First-principles data

r²SCAN on HSE06 geometries predicts that Y on La's site next to Zr on La's site in hexagonal La2O3 (space group P-3m1) (charge 0, spin 1/2, about Cs symmetry, nucleus: O with 1 Zr at 2.06 Å and 3 La at 2.45 to 2.94 Å, 2.06 Å from the atom with the most spin) (remark: this charge is never the stable one; in a test radical the isotropic part was over 25% off the all-electron value) has a ¹⁷O isotropic hyperfine coupling constant of -11.8 MHz and an anisotropic ¹⁷O hyperfine coupling constant b (A∥ = a + 2b) of -1.36 MHz.
ωB97M-V/SMD//B3LYP-D4 gives the aqueous cleavage of the In-N bond of In(OH)2(H2O)-NH2 (a cluster model of InN) by H3PO4 (3 further explicit waters, etchant at 1 mol/L, a path on which the metal first binds the new group) (remark: this method missed its lab check; includes the metal's uptake of water; the metal may hold too few waters) a ΔG of the reactant complex vs. separated reactants (25 °C) of -56.6 kJ/mol, a relative free energy ΔG of IM1 at 25 °C (bond still intact, new ligand other than water at the metal centre, separated reactants taken as zero) of -76.9 kJ/mol, a ΔG_TS2 relative to the free reactants (In-O bond forming, T = 25 °C) of -54.3 kJ/mol, a ΔG(IM2) relative to isolated reactants (bond unbroken, new metal-bound group other than H₂O, T = 25 °C) of -70.4 kJ/mol and a Gibbs free energy of TS3 (In-N bond cleavage) relative to the separated reactants at 25 °C of -21.9 kJ/mol.
r²SCAN on HSE06 geometries predicts that the (Zr_Y + Zr_Y) complex in cubic yttrium oxide (space group Ia-3) (charge -1, spin 1/2, on the Y site with 6 O at a mean 2.28 Å and the Y site with 6 O at a mean 2.28 Å, about C1 symmetry, nucleus: Y with 6 O at 2.25 to 2.36 Å, 3.76 Å from the atom with the most spin) (remark: hardly checked against measurements for such a metal; the isotropic part lacks core polarization) has an isotropic HFCC of ⁸⁹Y of -1.17 MHz and an anisotropic ⁸⁹Y hyperfine parameter b (A∥ = a + 2b) of -1.51 MHz.
ωB97X-D3(BJ) predicts that the gas-phase ligand exchange RhF6 + SiH3N(CH3)2 → Rh(N(CH3)2)F5 + SiH3F (remark: spin-contaminated) has a newly formed Rh–N bond distance in product 1 of 1.96 Å, a Rh–N Mayer bond order in the first product (new bond) of 0.70 and a Rh Hirshfeld charge (first product) of 0.86 e.
r²SCAN gives a Ga atom (bonded to 4 O; 3.72 Å from the defect) at an O vacancy (charge +2; the missing O was bonded to 2 Ga and 1 Zn; nearest metals Ga at 2.0 Å, Ga at 2.4 Å, Zn at 2.7 Å, Ga at 3.5 Å and Ga at 3.7 Å) in amorphous Ga-Zn oxide (Ga:Zn = 1:1) (remark: not checked against measurements; a learned potential made the glass; without the cell's charged background, about 0.2 eV higher per unit of positive charge; with the core hole its sign may differ) a ΔEB(Ga 1s, initial state) with respect to the pristine-film Ga average of 0.38 eV and a defect-induced initial-state shift in the Ga 1s binding energy of the same atom of 0.28 eV.
r²SCAN predicts that V migration by the vacancy mechanism in Ti2N (space group P42/mnm) (on Ti's site, paired with a vacancy of Ti) (remark: not checked against measurements; activation energies built on it missed their lab check) has an Em (3D) of 2.73 eV and a maximum saddle-point energy of the dopant-moving jumps, with the lowest dopant–vacancy pair as zero of 2.73 eV.
HSE06+D3(BJ)//r²SCAN+rVV10 gives a single Co adatom on bare rutile TiO2(110) (adsorption only, no surface reaction) (remark: the same calculation in r2SCAN+rVV10 missed its lab check; an atom lies within the surface; another search's cluster is lower in this method; the program warned about an electronic state; depends on the slab's thickness) an energy gain on adsorption of an isolated atom, E(slab) + E(free atom) − E(adatom/slab) of 2.13 eV.
RPBE//r²SCAN+rVV10 gives the reaction 1/2 O2(g) → O(surface) on Ge(111) surface with each top-layer Ge bonded to one Cl, after 1.6 O/nm² are adsorbed (surface unit cell of 1.25 nm²) (remark: r2SCAN+rVV10 missed its lab check on metals; a rebuilt layer, which a real surface needn't reach) an average reaction energy from zero to this coverage of -1.29 eV and a ΔEr averaged over the coverage interval starting at 0.8 nm⁻² and ending at this coverage of -1.70 eV.
DD-PBE0 on HSE06 geometries gives the (H_i + Sc_Zr) complex in monoclinic zirconia (space group P2_1/c) (charge -1, spin 1/2, about C1 symmetry, nucleus: Zr with 7 O at 2.09 to 2.26 Å, 3.35 Å from the atom with the most spin) (remark: not checked against measurements; this charge is never the stable one) a CQ(⁹¹Zr) of -18.8 MHz.
ωB97M-V//ωB97X-D3(BJ) predicts that gaseous La(OEt)2 (name: diethoxolanthanum) (remark: not checked against measurements) has an adiabatic EA of 0.63 eV.
r²SCAN+rVV10 gives Cr_1 on Pd(111) (remark: this method missed its lab check on metal adatoms; the slab's magnetism may be an artefact) an adatom adsorption energy, E_ads = E(slab+atom) − E(slab) − E(atom) of -3.113 eV.
PBEsol on rescaled r²SCAN geometries gives a free-standing 0.61 nm diameter [2-1-10] nanowire of Ti (space group P63/mmc) (5 atoms per repeat) (remark: partly reconstructed from the ideal cut) a g(EF), electronic density of states per atom at the Fermi level of 1.30 states/(eV atom).
LAK on r²SCAN geometries predicts that an O atom (bonded to 1 In and 2 Ga; 2.72 Å from the defect) at interstitial H (charge -1; as H on metal; nearest metals Ga at 1.6 Å, In at 1.9 Å, Ga at 2.9 Å, In at 3.3 Å and Ga at 3.4 Å) in a-InGaZnO (In:Ga:Zn = 2:3:1) (remark: such values missed their lab check; a learned potential made the glass; usually not the lowest form at this charge; includes a lasting rearrangement of the glass) has a NQCC C_Q for ¹⁷O of -3.00 MHz.
r²SCAN on HSE06 geometries gives the (Nb_Hf + Al_Hf) complex in monoclinic hafnium oxide (space group P2_1/c) (charge -1, spin 1/2, about C1 symmetry, nucleus: O with 2 Hf at 2.04 to 2.11 Å and 1 Nb at 2.06 Å, 2.06 Å from the atom with the most spin) (remark: in a test radical the isotropic part was over 25% off the all-electron value) a ¹⁷O isotropic hyperfine coupling constant of -1.89 MHz and an anisotropic ¹⁷O hyperfine coupling constant b (A∥ = a + 2b) of -2.83 MHz.
RPBE predicts that pentamolybdenum trisilicide (space group I4/mcm) (W5Si3 prototype, [001] tensile loading, all other stresses zero) has a true stress at 1% elongation of 3.06 GPa, a true stress at 2.5% elongation of 7.15 GPa, a true stress at 5% elongation of 12.7 GPa and a true stress at 7.5% elongation of 16.8 GPa.
harmonic transition-state theory on r²SCAN+rVV10//rev-vdW-DF2 predicts that the reaction SiH2I2* → SiH2I* + I* on Si-terminated NbSi2(10-12) precovered with 7.8 CH3O per nm² (1.53 nm² surface supercell) (remark: the same calculation in rev-vdW-DF2 missed its lab check on clean surfaces' barriers; the saddle has no imaginary mode on a rigid slab; the surface itself rearranges; the layer rearranges into a higher form than its reference, and a lower one may exist; any barrier to entering the layer is left out) has a log10 of the probability of reaction per impinging gas molecule at 300 °C, provided the layer does not block it of -27.4.